compound; symmetry; system; method; remark; result
LaRhAsO; P4/nmm; -; PBEsol+DMFT; -; "largest lasting moment of a d shell in the paramagnet 0.130 μB; largest instantaneous moment of a d shell 1.206 μB"
γ-titanium aluminide; P4/mmm; -; PBEsol+DMFT; -; "largest lasting moment of a d shell in the paramagnet 0.295 μB; largest instantaneous moment of a d shell 1.658 μB"
PdNiP; P4/nmm; -; PBEsol+DMFT; -; "largest lasting moment of a d shell in the paramagnet 0.063 μB; largest instantaneous moment of a d shell 0.994 μB; mass enhancement of the quasiparticles 1.144"
NiB; Cmcm; Se substituting for B, 1 in 12; PBEsol+DMFT; -; "largest lasting moment of a d shell in the paramagnet 0.060 μB; largest instantaneous moment of a d shell 1.060 μB"
Ti2NbRu6Al3; P-3m1; -; PBEsol+DMFT; -; "largest lasting moment of a d shell in the paramagnet 0.093 μB; largest instantaneous moment of a d shell 1.652 μB"
Hf4Nb2C3N3; P2/m; neutral vacancy on the Hf sublattice (site 2 of 2), 24-atom host supercell; PBEsol+DMFT; -; "largest lasting moment of a d shell in the paramagnet 0.069 μB; largest instantaneous moment of a d shell 1.637 μB"
FeCoNiB3; Cm; Li at the Ni position (site 2 of 2), 1-in-6 replacement; PBEsol+DMFT; -; "largest lasting moment of a d shell in the paramagnet 0.840 μB; largest instantaneous moment of a d shell 1.855 μB"
CoPtCu2; P4mm; -; PBEsol+DMFT; -; "largest lasting moment of a d shell in the paramagnet 1.366 μB; largest instantaneous moment of a d shell 1.772 μB; mass enhancement of the quasiparticles 3.845"
YPt2Ni3; P6/mmm; -; PBEsol+DMFT; -; "largest lasting moment of a d shell in the paramagnet 0.250 μB; largest instantaneous moment of a d shell 1.048 μB; mass enhancement of the quasiparticles 1.867"
Fe4Ni5; Immm; (010) slab, thickness t = 4.4 Å; PBEsol+DMFT; -; "largest lasting moment of a d shell in the paramagnet 2.722 μB; largest instantaneous moment of a d shell 2.863 μB"
betaII-lithium iron silicate; -; Sb at the Fe position, 1-in-4 replacement; PBEsol+DMFT; -; "largest lasting moment of a d shell in the paramagnet 3.881 μB; largest instantaneous moment of a d shell 3.898 μB"
VPt2Si3; P-4m2; -; PBEsol+DMFT; -; "largest lasting moment of a d shell in the paramagnet 1.122 μB; largest instantaneous moment of a d shell 2.143 μB; mass enhancement of the quasiparticles 1.858"
YRuCo2Ga4; R-3m; -; PBEsol+DMFT; -; "largest lasting moment of a d shell in the paramagnet 0.169 μB; largest instantaneous moment of a d shell 1.419 μB; mass enhancement of the quasiparticles 1.298"
BaRhTeO6; -; (11-20) slab, ca. 8 Å thick, in the ordered crystal's own setting, outermost O sites occupied by Se; PBEsol+DMFT; -; "largest lasting moment of a d shell in the paramagnet 0.399 μB; largest instantaneous moment of a d shell 1.313 μB"
Cr5MnRh6; Cmmm; -; PBEsol+DMFT; not the ground state; "largest lasting moment of a d shell in the paramagnet 2.385 μB; largest instantaneous moment of a d shell 2.985 μB"
Nb3MnSe6; P6_322; -; PBEsol+DMFT; -; "largest lasting moment of a d shell in the paramagnet 3.989 μB; largest instantaneous moment of a d shell 4.086 μB"